rev-vdW-DF2 run on bond scission (CH₃)₂NNH₂(a) → CH₃N(CH₂)NH₂(a) + H(a) on Ru(0001) with an ethylbenzene adlayer of 1.3 molecules/nm², 1.59 nm² cell, PhEt: ethylbenzene finished: C–H distance in the transition state, breaking bond = 1.45 angstrom, ν_imag of the transition state (magnitude, slab frozen) = 983 1/cm, q_ads(TS), net Bader charge = -0.04 e, ZPE correction to the forward barrier = -0.16 eV
HSE06 run on monoclinic HfO2 (P21/c), C on O's site next to In on Hf's site, charge 0, spin 1/2, on the O site with 3 Hf at a mean 2.08 Å, about C1 symmetry, nucleus: Hf with 7 O at 2.04 to 2.26 Å, 3.02 Å from the atom with the most spin (remark: the isotropic part lacks core polarization) finished: isotropic hyperfine coupling constant of ¹⁷⁷Hf = 28.9 MHz, ¹⁷⁷Hf anisotropic hyperfine parameter b (A∥ = a + 2b) = 1.94 MHz
optB88-vdW//rev-vdW-DF2 run on reaction Sc(Me-amd)Cp2* → Sc(Me-amd)(Cp)* + (Cp)* on Al/Sc-terminated Al3Sc(111) precovered with 3.4 C2H5 per nm², 2.03 nm² cell, Me-amd: N,N'-dimethylacetamidinate (remark: the same calculation in rev-vdW-DF2 missed its lab check on clean surfaces' barriers; any barrier to entering the layer is left out) finished: apparent activation energy relative to the gas-phase reactant = 0.04 eV
r²SCAN run on InAlP₂ (P-4m2) with 6.25% of the P sites occupied by O (1.4×10²¹ cm⁻³), ordered alloy supercell, periodic charge-neutral doping, pristine r2SCAN lattice constants, SOC not included (remark: not checked against measurements) finished: energy of the conduction-band valley on the Γ→Z line at 0.21 of its length relative to the CB minimum, undoped host = 0.134 eV, Δ(E_valley − E_CBM) on doping for the conduction valley at fraction 0.21 from Γ toward Z = -0.008 eV, energy of the R conduction valley above the CBM, undoped host = 0.267 eV